HSE06 run on AsNaTe2Zr2 (R-3m), neutral Na-on-Te antisite defect, 24-atom supercell finished: average DOS within approximately ±0.4 eV of the Fermi level = 0.208 states/eV per atom
MS-B86bl run on Ca2Pt7GaSi3 (I-4m2) finished: average DOS within approximately ±0.4 eV of the Fermi level = 0.275 states/eV per atom